Simulation summary

two-atom system of uncharged Ti and Cd in free space, lowest state found, impact parameter b = 0, vs. Ecm / scalar-relativistic MP2 (remark: not checked against measurements) / distance of closest approach at 1 eV: 2.306 angstrom / distance of closest approach at 3 eV: 2.020 angstrom / distance of closest approach at 10 eV: 1.690 angstrom / distance of closest approach at 30 eV: 1.388 angstrom / distance of closest approach at 100 eV: 1.078 angstrom / distance of closest approach at 300 eV: 0.827 angstrom
two-atom system of uncharged In and Xe in free space, lowest state found, impact parameter b = 0, vs. Ecm / scalar-relativistic r²SCAN (remark: not checked against measurements) / distance of closest approach at 1 eV: 2.623 angstrom / distance of closest approach at 3 eV: 2.307 angstrom / distance of closest approach at 10 eV: 1.943 angstrom / distance of closest approach at 30 eV: 1.613 angstrom / distance of closest approach at 100 eV: 1.273 angstrom / distance of closest approach at 300 eV: 1.007 angstrom
two-atom system of uncharged Mg and Y in free space, lowest state found, impact parameter b = 0, vs. Ecm / scalar-relativistic r²SCAN (remark: not checked against measurements) / distance of closest approach at 1 eV: 2.326 angstrom / distance of closest approach at 3 eV: 2.043 angstrom / distance of closest approach at 10 eV: 1.656 angstrom / distance of closest approach at 30 eV: 1.328 angstrom / distance of closest approach at 100 eV: 0.994 angstrom / distance of closest approach at 300 eV: 0.717 angstrom
two-atom system of uncharged S and Ni in free space, lowest state found, impact parameter b = 0, vs. Ecm / scalar-relativistic MP2 (remark: not checked against measurements) / distance of closest approach at 1 eV: 1.498 angstrom / distance of closest approach at 3 eV: 1.428 angstrom / distance of closest approach at 10 eV: 1.291 angstrom / distance of closest approach at 30 eV: 1.107 angstrom / distance of closest approach at 100 eV: 0.875 angstrom / distance of closest approach at 1000 eV: 0.4742 angstrom
two-atom system of uncharged S and Nb in free space, lowest state found, impact parameter b = 0, vs. Ecm / scalar-relativistic PBE0 (remark: not checked against measurements) / distance of closest approach at 1 eV: 1.641 angstrom / distance of closest approach at 3 eV: 1.591 angstrom / distance of closest approach at 10 eV: 1.470 angstrom / distance of closest approach at 30 eV: 1.284 angstrom / distance of closest approach at 100 eV: 1.026 angstrom / distance of closest approach at 300 eV: 0.783 angstrom
two-atom system of uncharged Li and Cl in free space, lowest state found, impact parameter b = 0, vs. Ecm / scalar-relativistic r²SCAN (remark: not checked against measurements) / distance of closest approach at 1 eV: 1.349 angstrom / distance of closest approach at 3 eV: 1.285 angstrom / distance of closest approach at 10 eV: 1.134 angstrom / distance of closest approach at 30 eV: 0.894 angstrom / distance of closest approach at 100 eV: 0.595 angstrom / distance of closest approach at 300 eV: 0.4034 angstrom
two-atom system of uncharged Co and Ir in free space, lowest state found, impact parameter b = 0, vs. Ecm / scalar-relativistic MP2 (remark: not checked against measurements; lacks spin-orbit coupling, which matters here; far from CCSD(T), as second order isn't enough) / distance of closest approach at 30 eV: 1.279 angstrom
two-atom system of uncharged I and Xe in free space, lowest state found, impact parameter b = 0, vs. Ecm / scalar-relativistic LDA (remark: not checked against measurements) / distance of closest approach at 1 eV: 2.548 angstrom / distance of closest approach at 3 eV: 2.326 angstrom / distance of closest approach at 10 eV: 2.014 angstrom / distance of closest approach at 30 eV: 1.691 angstrom / distance of closest approach at 100 eV: 1.335 angstrom / distance of closest approach at 300 eV: 1.032 angstrom
an isolated pair of neutral Cl and Ti atoms, lowest electronic state found, head-on collision, by centre-of-mass energy / scalar-relativistic PBE0 (remark: not checked against measurements) / distance of closest approach at 1000 eV: 0.4657 angstrom / distance of closest approach at 3000 eV: 0.3045 angstrom
two-atom system of uncharged Mn and Kr in free space, lowest state found, impact parameter b = 0, vs. Ecm / scalar-relativistic MP2 (remark: not checked against measurements) / distance of closest approach at 1 eV: 2.453 angstrom / distance of closest approach at 3 eV: 2.035 angstrom / distance of closest approach at 10 eV: 1.642 angstrom / distance of closest approach at 30 eV: 1.331 angstrom / distance of closest approach at 100 eV: 1.039 angstrom / distance of closest approach at 300 eV: 0.803 angstrom
an isolated pair of neutral Be and Tc atoms, lowest electronic state found, head-on collision, by centre-of-mass energy / scalar-relativistic MP2 (remark: not checked against measurements) / distance of closest approach at 1000 eV: 0.3539 angstrom / distance of closest approach at 3000 eV: 0.2133 angstrom
two-atom system of uncharged C and S in free space, lowest state found, impact parameter b = 0, vs. Ecm / scalar-relativistic ωB97M-V (remark: not checked against measurements; the basis may hold a barely bound electron too tightly) / distance of closest approach at 3000 eV: 0.1728 angstrom
two-atom system of uncharged Zn and Os in free space, lowest state found, impact parameter b = 0, vs. Ecm / scalar-relativistic LDA (remark: not checked against measurements; lacks spin-orbit coupling, which matters here) / distance of closest approach at 1 eV: 1.903 angstrom / distance of closest approach at 3 eV: 1.786 angstrom / distance of closest approach at 10 eV: 1.584 angstrom / distance of closest approach at 30 eV: 1.358 angstrom / distance of closest approach at 100 eV: 1.099 angstrom
two-atom system of uncharged Ca and Y in free space, lowest state found, impact parameter b = 0, vs. Ecm / scalar-relativistic CCSD(T) (remark: not checked against measurements) / distance of closest approach at 10 eV: 1.746 angstrom / distance of closest approach at 30 eV: 1.417 angstrom / distance of closest approach at 100 eV: 1.084 angstrom / distance of closest approach at 300 eV: 0.819 angstrom / distance of closest approach at 1000 eV: 0.560 angstrom
two-atom system of uncharged P and Se in free space, lowest state found, impact parameter b = 0, vs. Ecm / scalar-relativistic MP2 (remark: not checked against measurements) / distance of closest approach at 1 eV: 1.616 angstrom / distance of closest approach at 3 eV: 1.559 angstrom / distance of closest approach at 10 eV: 1.432 angstrom / distance of closest approach at 30 eV: 1.246 angstrom / distance of closest approach at 100 eV: 0.974 angstrom / distance of closest approach at 300 eV: 0.723 angstrom
two-atom system of uncharged Pt and Hg in free space, lowest state found, impact parameter b = 0, vs. Ecm / scalar-relativistic r²SCAN (remark: not checked against measurements) / distance of closest approach at 300 eV: 1.042 angstrom / distance of closest approach at 1000 eV: 0.792 angstrom / distance of closest approach at 3000 eV: 0.597 angstrom